Relaxed structures from a DFT study of interstitial Ru in GaAlAs2 (P-4m2)

They can include metastable forms and reference structures, such as a clean host or a free molecule. Learned potentials proposed many of the starting structures, and made any amorphous part.

A periodic cell (Al12As24Ga12Ru, charge +4), relaxed in HSE06:
49
Lattice="-4.0142 -8.0284 -5.6691 4.0142 -8.0284 5.6691 -8.0284 4.0142 5.6691" pbc="T T T"
Ru -4.561 -8.039 -3.23
Al -6.13 -5.942 -2.821
As -2.562 -8.049 -1.76
As -2.058 -12.069 -1.405
As -6.012 -4.016 -1.369
As -2.075 -3.987 -1.402
As -5.931 -8.009 -1.258
Ga -8.03 -4.005 0.023
Ga -4.033 -12.007 0.05
Ga -4.035 -4.026 0.059
Ga -3.984 -8.022 0.25
As 0.077 -13.985 1.433
As -7.934 -6.019 1.402
As 0.125 -2.067 1.422
As -7.987 -2.008 1.423
As -4.041 -1.988 1.434
As -4.004 -10.073 1.522
As -0.046 -10.075 1.486
As -3.98 -5.97 1.521
As -0.029 -5.97 1.482
Al -9.905 -6.12 2.815
Al -6.027 -1.996 2.849
Al -9.944 -1.932 2.834
Al -6.038 -10.025 2.855
Al -2.028 -10.022 2.926
Al -5.995 -6.064 2.88
Al -2.009 -6.02 2.925
Al -2.103 -2.063 2.854
As -5.992 -12.042 4.249
As 1.948 -8.024 4.221
As -6.022 -4.015 4.22
As -6.038 0.035 4.22
As -5.993 -8.06 4.285
As -1.997 -8.02 4.298
As -1.999 -3.998 4.292
Ga -8.054 -7.896 5.538
Ga -8.075 -0.108 5.546
Ga -3.995 -8.024 5.705
Ga -0.012 -8.015 5.699
Ga -4.02 -4.036 5.683
Ga -4.148 -0.014 5.729
Ga -7.689 -4.011 5.935
As -4.027 -6.021 7.092
As -0.034 -6.011 7.086
As -3.992 -2.033 7.079
Al -6.001 -6.024 8.503
Al -2.035 -5.993 8.483
Al -5.984 -1.995 8.494
Ga -4.034 -4.016 11.15

A periodic cell (Al12As24Ga12Ru, charge +3, atomic moments summing to 0.7 μB), relaxed in HSE06:
49
Lattice="-4.0142 -8.0284 -5.6691 4.0142 -8.0284 5.6691 -8.0284 4.0142 5.6691" pbc="T T T"
Ru -4.581 -8.028 -3.255
Al -6.078 -5.907 -2.828
As -2.57 -8.037 -1.774
As -2.051 -12.068 -1.401
As -2.059 -3.986 -1.4
As -5.972 -8.02 -1.276
As -6.029 -3.998 -1.349
Ga -8.043 -4.003 0.04
Ga -4.026 -12.023 0.057
Ga -4.028 -4.015 0.051
Ga -4.007 -8.026 0.213
As -7.969 -6.02 1.419
As -7.998 -1.998 1.43
As -4.022 -1.999 1.439
As 0.048 -13.896 1.461
As -4.005 -10.071 1.513
As -0.039 -10.092 1.459
As -3.979 -5.973 1.499
As -0.028 -5.958 1.462
As 0.075 -2.158 1.461
Al -9.949 -6.124 2.819
Al -2.052 -2.102 2.838
Al -6.017 -1.997 2.837
Al -9.972 -1.914 2.826
Al -6.038 -10.035 2.855
Al -2.021 -10.027 2.916
Al -5.998 -6.046 2.857
Al -2.009 -6.017 2.915
As -5.976 -8.04 4.25
As 1.967 -8.025 4.239
As -6.02 -4.011 4.225
As -6.013 0.017 4.207
As -6.012 -12.041 4.267
As -1.987 -8.021 4.293
As -2.008 -4.015 4.312
Ga -8.028 -7.949 5.521
Ga -8.045 -0.073 5.527
Ga -3.994 -8.022 5.697
Ga -0.001 -8.017 5.709
Ga -4.019 -4.032 5.701
Ga -4.109 -0.006 5.714
Ga -7.701 -4.011 5.934
As -4.027 -6.025 7.104
As -0.019 -6.011 7.106
As -4.005 -2.022 7.09
Al -6.008 -6.024 8.509
Al -2.026 -5.995 8.496
Al -5.994 -1.997 8.503
Ga -4.028 -4.029 11.219

A periodic cell (Al12As24Ga12Ru, charge -1, atomic moments summing to 2.1 μB), relaxed in HSE06:
49
Lattice="-4.0142 -8.0284 -5.6691 4.0142 -8.0284 5.6691 -8.0284 4.0142 5.6691" pbc="T T T"
Al -6.009 -5.982 -2.849
As -6.007 -7.988 -1.452
As -2.055 -7.995 -1.46
As -2.001 -11.979 -1.414
As -6.03 -3.982 -1.428
As -2.015 -4.006 -1.417
Ga -4.007 -12.003 0.011
Ga -8.001 -7.985 -0.009
Ga -4.019 -8.001 0.019
Ga -0.084 -8 -0.049
Ga -8.04 -3.984 0.002
Ga -4.031 -3.991 0.007
As 0.004 -14.002 1.408
As -4.02 -10.01 1.425
As -0.017 -10.023 1.432
As -8.035 -5.979 1.41
As -4.022 -5.989 1.42
As -0.011 -5.965 1.422
As -8.032 -1.992 1.413
As -4.022 -1.991 1.415
As 0.003 -1.983 1.407
Al -6.022 -10.01 2.836
Al -2.009 -9.994 2.842
Al -10.035 -5.985 2.813
Al -6.025 -5.992 2.822
Al -2.006 -6.009 2.826
Al -10.034 -1.974 2.814
Al -6.021 -1.979 2.824
Al -2.002 -1.957 2.808
Al 2.014 -10.033 2.862
Al 2.011 -5.946 2.864
As -6.023 -12.011 4.239
As -6.002 -7.996 4.228
As -1.978 -7.997 4.24
As -6.03 -3.985 4.206
As -1.975 -3.976 4.212
As -6.007 0.032 4.225
As 2.02 -7.988 4.256
Ga -3.956 -3.982 5.632
Ga -8.01 -12.008 5.684
Ga -7.995 -7.984 5.664
Ga -3.983 -8.011 5.665
Ga 0.033 -7.993 5.697
Ga -8.008 0.027 5.654
As -4.004 -6.015 7.084
As 0.001 -5.968 7.093
Ru -6.051 -3.969 7.064
As -4.005 -1.947 7.086
Al -2.003 -5.981 8.499

A periodic cell (Al12As24Ga12Ru, charge +2), relaxed in DD-RSH-CAM with forces of up to 0.12 eV/Å left:
49
Lattice="-4.0142 -8.0284 -5.6691 4.0142 -8.0284 5.6691 -8.0284 4.0142 5.6691" pbc="T T T"
Al -5.965 -6.085 -2.845
Al -1.976 -10.138 -2.708
Al -1.951 -5.895 -2.745
As -1.994 -7.998 -1.477
As -5.909 -4.023 -1.518
As -1.991 -12.117 -1.366
As -6.025 -8.015 -1.39
As -1.984 -3.928 -1.376
Ga -7.858 -4.065 -0.109
Ga -4.017 -12.037 0.019
Ga -4.02 -8.026 0.007
Ga -4.004 -4.007 0.025
As 0.104 -14.126 1.433
As -3.993 -10.031 1.437
As 0.012 -10.044 1.416
As -3.998 -6.019 1.427
As -0.011 -6.024 1.432
Ru -10.004 -4.023 1.443
As -8.025 -2.077 1.42
As -3.994 -1.997 1.434
As -8.054 -5.987 1.455
As 0.057 -1.974 1.487
Al -1.986 -9.993 2.822
Al -5.986 -10.003 2.872
Al -5.995 -5.986 2.854
Al -2.006 -6.016 2.861
Al -5.99 -2.045 2.863
Al -2.009 -1.978 2.889
As -6.014 -8 4.241
As 1.948 -8.025 4.194
As -1.988 -4.006 4.247
As -5.998 -12.053 4.291
As -2.009 -8.027 4.262
As -5.992 -4.017 4.268
As -6.019 -0.029 4.25
Ga 3.919 -8.107 5.57
Ga -7.994 -8.046 5.676
Ga -4.024 -8.024 5.676
Ga -0.01 -8.017 5.684
Ga -8.005 -4.017 5.662
Ga -3.993 -4.014 5.681
Ga -8.003 0.001 5.686
Ga -4.026 -0.002 5.673
As -3.957 -6.022 7.125
As 0.044 -6.015 7.114
As -3.976 -2.004 7.122
Al -1.951 -6.06 8.541
Al -5.99 -6.01 8.467
Al -6.002 -2.002 8.472

A periodic cell (Al12As24Ga12Ru, charge +1, atomic moments summing to 1 μB), relaxed in DD-RSH-CAM:
49
Lattice="-4.0142 -8.0284 -5.6691 4.0142 -8.0284 5.6691 -8.0284 4.0142 5.6691" pbc="T T T"
Al -5.971 -6.079 -2.846
Al -1.982 -10.089 -2.696
Al -1.941 -5.968 -2.71
As -5.922 -4.027 -1.503
As -1.991 -12.101 -1.375
As -6.02 -8.021 -1.396
As -1.993 -8.022 -1.367
As -1.977 -3.961 -1.377
Ga -7.897 -4.059 -0.122
Ga -4.015 -12.037 0.014
Ga -4.019 -8.018 0.023
Ga -4.001 -4.012 0.022
As -3.996 -10.029 1.431
As 0.033 -10.047 1.436
As -4.017 -6.012 1.446
Ru -9.992 -4.019 1.445
As -8.025 -2.067 1.421
As -3.995 -2.003 1.437
As 0.104 -14.08 1.467
As -8.057 -5.996 1.452
As 0.005 -6.016 1.45
As 0.063 -1.977 1.479
Al -6 -10.02 2.827
Al -1.984 -10.008 2.818
Al -6.019 -5.991 2.856
Al -2.006 -6.017 2.854
Al -6.003 -2.034 2.853
Al -1.992 -1.981 2.87
As -5.988 -12.051 4.188
As -6.02 -8.021 4.225
As 1.997 -8.032 4.225
As -1.994 -4.007 4.242
As -6.021 -0.009 4.232
As -2.007 -8.032 4.251
As -6.012 -4.012 4.261
Ga -7.999 -8.042 5.678
Ga -4.028 -8.039 5.668
Ga -0.001 -8.029 5.675
Ga -8.006 -4.013 5.691
Ga -4.004 -4.013 5.673
Ga -8 0.006 5.69
Ga -4.029 0.005 5.67
As -3.979 -6.033 7.094
As 0.044 -6.028 7.094
As -3.999 -2.001 7.1
Al -5.981 -6.022 8.493
Al -1.967 -6.047 8.491
Al -6.001 -2.009 8.495
Ga -4.034 -4.022 11.281

A periodic cell (Al12As24Ga12Ru, atomic moments summing to 1.9 μB), relaxed in DD-RSH-CAM:
49
Lattice="-4.0142 -8.0284 -5.6691 4.0142 -8.0284 5.6691 -8.0284 4.0142 5.6691" pbc="T T T"
Al -2.004 -10.092 -2.785
Al -6.025 -6.039 -2.842
Al -2 -5.969 -2.791
As -5.993 -4.016 -1.458
As -2.013 -12.079 -1.408
As -6.03 -8.03 -1.433
As -2.001 -8.026 -1.417
As -2.002 -3.983 -1.412
Ga -4.019 -8.022 -0.009
Ga -7.967 -4.035 -0.042
Ga -4.01 -4.011 0.006
As -0.002 -14.026 1.44
As -4.017 -10.026 1.42
As 0.001 -10.034 1.42
As -8.016 -6.054 1.446
As -4.013 -6.02 1.428
As 0.002 -6.02 1.423
Ru -10.032 -4.018 1.424
As -8.015 -1.994 1.433
As -4.015 -2.006 1.429
As -0.007 -2.032 1.447
Al -6.019 -10.034 2.83
Al -2.009 -10.024 2.821
Al -6.012 -6.02 2.842
Al -2.003 -6.018 2.83
Al -6.019 -2.016 2.84
Al -2.011 -2.004 2.842
As -6.022 -12.052 4.196
As -6.021 -8.032 4.231
As -2.014 -8.026 4.229
As 1.986 -8.032 4.218
As -6.013 -4.016 4.238
As -2.008 -4.015 4.234
As -6.02 -0.006 4.23
Ga 3.972 -8.033 5.637
Ga -8.023 -8.028 5.666
Ga -4.02 -8.032 5.666
Ga -0.012 -8.033 5.665
Ga -8.017 -4.011 5.667
Ga -4.008 -4.013 5.672
Ga -0.01 -4.014 5.678
Ga -8.018 0.002 5.668
Ga -4.021 -0.002 5.667
As -4.013 -6.026 7.087
As -0.004 -6.033 7.092
As -4.009 -2.008 7.092
Al -6.018 -6.024 8.486
Al -2.009 -6.038 8.495
Al -6.018 -2.008 8.487

A periodic cell (Al12As24Ga12Ru, charge -1, atomic moments summing to 1 μB), relaxed in DD-RSH-CAM:
49
Lattice="-4.0142 -8.0284 -5.6691 4.0142 -8.0284 5.6691 -8.0284 4.0142 5.6691" pbc="T T T"
Al -5.977 -5.992 -2.839
As -2.081 -7.927 -1.51
As -6.017 -3.978 -1.452
As -2.006 -3.869 -1.492
As -2.016 -11.894 -1.382
As -6.025 -8.002 -1.436
Ga -0.109 -7.894 -0.127
Ga -0.008 -16.04 -0.008
Ga -4.026 -8.018 0.004
Ga -8.031 -4.023 -0.007
Ga -4.005 -4.001 -0.017
Ga -0.018 -3.972 -0.012
As 0.022 -14.013 1.406
As -4.008 -10.018 1.44
As 0.036 -9.962 1.353
As -8.024 -6.024 1.42
As -4.042 -6.002 1.42
As -7.999 -2.028 1.406
As -4.013 -1.999 1.425
As -0.023 -1.971 1.434
As -0.082 -5.882 1.459
Al -6.031 -10.043 2.843
Al -1.939 -10.018 2.77
Al -10.045 -5.948 2.797
Al -6.006 -2.026 2.842
Al -10.018 -1.873 2.798
Al -6.031 -6.022 2.858
Al -2.051 -5.935 2.852
Al 1.951 -5.824 2.916
Al -2.023 -2.003 2.863
As -1.926 -8.012 4.146
As -6.018 -12.067 4.225
As -5.98 -8.041 4.244
As 2.014 -7.934 4.21
As -6.014 -4.014 4.236
As -2.102 -3.975 4.325
As -6.006 -0.033 4.263
Ga -3.881 -8.111 5.575
Ga -8.01 -7.99 5.67
Ga 0.02 -8.03 5.658
Ga -0.026 -3.991 5.674
Ga -4.012 -0.015 5.679
Ga -4.08 -4.128 5.884
As -3.812 -6.231 7.096
As 0.066 -6.012 7.085
Ru -6.26 -3.708 7.092
As -4.05 -1.968 7.165
Al -5.888 -5.877 8.338
Al -1.892 -6.078 8.531

A periodic cell (Al12As24Ga12Ru, charge -2), relaxed in DD-RSH-CAM:
49
Lattice="-4.0142 -8.0284 -5.6691 4.0142 -8.0284 5.6691 -8.0284 4.0142 5.6691" pbc="T T T"
Al -2.033 -6.018 -2.854
Al -2.077 -10.008 -2.822
Al -5.998 -6.006 -2.846
As -2.013 -12.029 -1.459
As -6.024 -3.985 -1.466
As -6.027 -8.012 -1.433
As -2.006 -8 -1.439
As -2.057 -4.073 -1.438
Ga -0.056 -15.974 0.002
Ga -0.026 -11.968 0.021
Ga -0.005 -8.083 0.017
Ga -4.017 -8.029 -0.011
Ga -0.038 -4.093 -0.02
Ga -8.03 -4.004 -0.028
Ga -4.028 -4.015 -0.022
As 0.014 -14.008 1.407
As -4.034 -10.023 1.416
As -8.09 -6.009 1.411
As -4.046 -6.018 1.413
As -0.009 -6.044 1.409
As -8.072 -1.995 1.395
As -4.084 -2.013 1.396
As 0.164 -10.025 1.492
As -0.099 -1.983 1.556
Al -1.93 -10.029 2.714
Al -6.069 -9.996 2.787
Al -6.059 -6.013 2.82
Al -2.027 -6.013 2.817
Al 1.966 -6.001 2.82
Al -6.095 -2.024 2.798
Al -2.105 -1.986 2.824
As -5.922 -11.966 4.119
As -5.883 -0.032 4.08
As -6.067 -8.019 4.208
As -2.035 -8.046 4.191
As 1.956 -7.959 4.23
As -6.048 -4.007 4.212
As -2.036 -3.996 4.215
Ru -6.99 2.001 5.013
Ga -4.037 -8.027 5.633
Ga -4.03 -4.006 5.648
Ga -0.024 -8.02 5.653
Ga -0.004 -3.999 5.652
Ga -4.021 0.001 5.652
As -3.987 -6.017 6.994
As 0.049 -6.004 7.056
As -4.06 -2.005 7.078
Al -1.977 -5.989 8.378
Al -4.933 -6.017 9.262

A periodic cell (Al12As24Ga12Ru, charge +4), relaxed in DD-RSH-CAM:
49
Lattice="-4.0142 -8.0284 -5.6691 4.0142 -8.0284 5.6691 -8.0284 4.0142 5.6691" pbc="T T T"
Ru -4.561 -8.038 -3.201
Al -6.152 -5.956 -2.807
As -2.589 -8.05 -1.735
As -2.049 -12.078 -1.426
As -6.014 -4.02 -1.382
As -2.062 -4.001 -1.428
As -5.947 -8.026 -1.255
Ga -4.019 -12.021 0.023
Ga -8.033 -4.005 0.011
Ga -4.018 -4.019 0.022
Ga -4.016 -8.008 0.3
As -7.945 -5.997 1.434
As -7.983 -2.012 1.427
As -4.027 -1.992 1.42
As 0.109 -2.043 1.418
As 0.063 -13.973 1.478
As -3.997 -10.091 1.52
As -0.029 -10.038 1.479
As -0.022 -5.973 1.509
As -3.98 -5.948 1.531
Al -9.93 -6.107 2.823
Al -9.933 -1.962 2.837
Al -6.011 -1.989 2.831
Al -6.026 -10.041 2.853
Al -2.018 -10.033 2.909
Al -5.993 -6.075 2.885
Al -2.013 -6.046 2.928
Al -2.108 -2.077 2.858
As -6.001 -12.053 4.241
As 1.964 -8.034 4.214
As -5.991 -4.01 4.192
As -6.052 0.024 4.226
As -6.019 -8.071 4.279
As -2.006 -8.044 4.29
As -1.99 -4.017 4.276
Ga -8.081 -7.872 5.554
Ga -8.094 -0.147 5.556
Ga -4.015 -8.03 5.69
Ga -0.003 -8.019 5.684
Ga -4.006 -4.019 5.675
Ga -4.174 0.026 5.761
Ga -7.627 -3.965 5.917
As -4.023 -6.019 7.081
As -0.038 -6.017 7.086
As -3.985 -2.019 7.085
Al -5.987 -6.033 8.492
Al -2.042 -6.01 8.484
Al -5.969 -2.01 8.496
Ga -4.033 -3.93 11.166

A periodic cell (Al12As24Ga12Ru, charge +3, atomic moments summing to 0.8 μB), relaxed in DD-RSH-CAM:
49
Lattice="-4.0142 -8.0284 -5.6691 4.0142 -8.0284 5.6691 -8.0284 4.0142 5.6691" pbc="T T T"
Ru -4.592 -8.033 -3.202
Al -6.079 -5.91 -2.838
As -2.589 -8.033 -1.744
As -2.044 -12.063 -1.423
As -6.022 -3.998 -1.379
As -2.054 -3.988 -1.426
As -6.038 -8.036 -1.266
Ga -4.021 -12.038 0.021
Ga -8.034 -3.996 0.013
Ga -4.02 -4.018 0.015
Ga -4.079 -8.076 0.229
As -7.99 -2.001 1.432
As -4.013 -2.005 1.42
As 0.057 -13.913 1.467
As -4.008 -10.11 1.524
As -0.011 -10.044 1.468
As -7.97 -5.978 1.451
As -3.982 -5.989 1.476
As -0.009 -5.97 1.502
As 0.071 -2.15 1.475
Al -9.952 -6.093 2.832
Al -2.066 -2.111 2.841
Al -6 -1.971 2.821
Al -9.962 -1.93 2.826
Al -6.036 -10.046 2.869
Al -2.007 -10.021 2.896
Al -5.981 -6.052 2.853
Al -2.023 -6.044 2.898
As 2 -8.03 4.249
As -5.988 -3.998 4.183
As -6.046 0.019 4.226
As -6.023 -12.053 4.27
As -6.005 -8.04 4.251
As -1.999 -8.032 4.281
As -2.005 -4.036 4.283
Ga -8.064 -7.902 5.546
Ga -8.088 -0.117 5.558
Ga -4.013 -8.024 5.684
Ga 0.004 -8.022 5.684
Ga -4.01 -4.016 5.68
Ga -4.161 0.043 5.763
Ga -7.629 -3.968 5.912
As -4.01 -6.015 7.089
As -0.016 -6.02 7.099
As -3.993 -2.011 7.093
Al -5.975 -6.014 8.506
Al -2.022 -6.003 8.498
Al -5.961 -2.009 8.519
Ga -4.015 -4.023 11.283

A periodic cell (Al12As24Ga12Ru, charge -1, atomic moments summing to 2.2 μB), relaxed in DD-RSH-CAM:
49
Lattice="-4.0142 -8.0284 -5.6691 4.0142 -8.0284 5.6691 -8.0284 4.0142 5.6691" pbc="T T T"
Al -6.01 -5.978 -2.85
As -2.022 -7.986 -1.455
As -2.011 -11.958 -1.422
As -6.016 -7.98 -1.446
As -6.03 -3.971 -1.448
As -2.014 -4.007 -1.425
Ga -4.025 -12.018 0.001
Ga -8.03 -8.009 -0.006
Ga -4.01 -8.01 0.005
Ga -0.033 -8.008 -0.028
Ga -8.032 -3.997 0.001
Ga -4.03 -3.995 0.001
As 0.008 -14.019 1.417
As -4.015 -10.016 1.422
As -0.006 -10.037 1.435
As -8.027 -5.994 1.408
As -4.019 -5.992 1.415
As -0.007 -5.968 1.439
As -8.023 -1.991 1.41
As -4.018 -1.987 1.412
As 0.005 -1.988 1.415
Al -6.013 -9.998 2.832
Al -2.004 -9.984 2.828
Al -10.026 -5.962 2.81
Al -6.018 -5.978 2.816
Al -2.011 -5.994 2.825
Al -10.024 -1.975 2.811
Al -6.015 -1.968 2.82
Al -2.004 -1.941 2.811
Al 2.017 -10.032 2.876
Al 2.018 -5.927 2.877
As -6.02 -12 4.229
As -6.021 -7.985 4.221
As -2.001 -7.989 4.228
As -6.017 -3.975 4.193
As -1.995 -3.967 4.202
As -6.025 0.041 4.219
As 2.014 -7.978 4.259
Ga -3.969 -4.006 5.646
Ga -8.019 -12.025 5.676
Ga -8.025 -8.01 5.668
Ga -4.011 -8.015 5.662
Ga 0.008 -8.005 5.675
Ga -8.028 0.014 5.668
As -3.998 -6.029 7.101
As 0.004 -5.98 7.088
Ru -6.023 -3.966 7.109
As -3.998 -1.95 7.1
Al -1.993 -5.967 8.499
